Computed values

According to r2SCAN+rVV10, a surface In atom (bonded to 4 O, and to Cl of the adsorbate; 1.1 Å below the adsorbate-free surface's top heavy atom) beside intact adsorbed Si2Cl6 on bare amorphous InGaZnO4 (coverage 0.86 per nm²) (remark: one small patch, and a learned potential made the glass; at best metastable, as a reacted form is lower) has an In-O bond length (min) of 1.97 angstrom, a max. In-O bond distance of 2.27 angstrom and an In(surface)-Cl(adsorbate) bond distance of 2.74 angstrom.